DD-RSH-CAM run on tetragonal germanium(IV) oxide, argon in an interstitial position (Ar(i)) (remark: the guest may have taken a host atom's site) finished: d_NN(Ar–Ge) at q = +2 = 2.26 Å